{"formula": "(101)-oriented alpha-cristobalite SiO2 with 4.9 Q3 Si-OH surface sites per nm²", "case": "band of the O-H stretch of hydrogen-bonded OH bonded to Hf and Si (one mode per cell) at the reacting site before the step O-HfCl3* + H2O2 → O-HfCl2(OOH)* + HCl (earlier: HfCl4 binds at O-H and loses Cl as HCl), 1.6 nm² per periodic cell", "xc": "HSE06-D3(BJ)", "average length of the stretching bonds [Å]": 0.971}
{"formula": "the gas-phase dissociative electron attachment e⁻ + WCl5(NHtBu) → WCl4(NHtBu)⁻ + Cl", "xc": "r2SCAN-D4//ωB97X-D3(BJ)", "remark": "not checked against measurements", "reaction threshold energy from thermochemistry at 0 K [eV]": -0.42}